Simulation summary

With PET-OMat-S (machine-learned potential), we obtain for YCd2Ga2 (I4/mmm) (remark: without LO-TO splitting) a top optical phonon of 193 cm-1.

With DFT-r2SCAN, we obtain for Rh3Pu (Pm-3m, No. 221) ((111)-plane biaxial strain: +3.6%) (remark: without LO-TO splitting) a top optical phonon of 179 cm-1.

Calculations on BiLa2As (P4/mmm, No. 123) with DFT-PBEsol (remark: without LO-TO splitting) yield a top optical phonon of 155 cm-1.

Calculations on RbHg2InTe4 (I222) with PET-OMAD-S+D3(BJ) (machine-learned potential) (remark: doubtful: it relaxed to a cell whose proportions differ from the given one's by over 8%; without LO-TO splitting) yield a top optical phonon of 194 cm-1.

With PET-OMat-S (machine-learned potential), we obtain for In2CuV (P4/mmm, No. 123) (remark: without LO-TO splitting) a top optical phonon of 236 cm-1.

With DFT-r2SCAN, we obtain for TlIBr6 (R-3m, No. 166) (remark: without LO-TO splitting) a top optical phonon of 220 cm-1.

With PET-OMat-S (machine-learned potential), we obtain for In7NAs6 (R3m) (remark: without LO-TO splitting) a top optical phonon of 473 cm-1.

With SevenNet-l3i5 (machine-learned potential), we obtain for TaZrSr2O6 (Fm-3m, No. 225) (remark: without LO-TO splitting) a top optical phonon of 777 cm-1.

With DFT-PBEsol, we obtain for CsKGe2Bi2 (P3m1, No. 156) (remark: without LO-TO splitting) a top optical phonon of 188 cm-1.

With DFT-r2SCAN, we obtain for HfC (Fm-3m, No. 225) (cell parameters taken from TiC) (remark: without LO-TO splitting) a top optical phonon of 612 cm-1.

With DFT-PBEsol, we obtain for GaAg2CoSc4 (R-3m, No. 166) (remark: without LO-TO splitting) a top optical phonon of 240 cm-1.

Calculations on Tl5CoFe4 (P4/mmm, No. 123) with SevenNet-l3i5 (machine-learned potential) (remark: without LO-TO splitting) yield a top optical phonon of 164 cm-1.

With DFT-PBEsol, we obtain for ZnAgZr (P-62m, No. 189) (remark: without LO-TO splitting) a top optical phonon of 213 cm-1.

Calculations on TlLaS2 (R-3m, No. 166) with optB88-vdW (remark: without LO-TO splitting) yield a top optical phonon of 240 cm-1.

With Stillinger-Weber (force field), we obtain for Cd4SSeTe2 (P-4m2, No. 115) (remark: without LO-TO splitting) a top optical phonon of 360 cm-1.

With PET-OMat-S (machine-learned potential), we obtain for YGa2ScN4 (Pmm2, No. 25) (remark: without LO-TO splitting) a top optical phonon of 616 cm-1.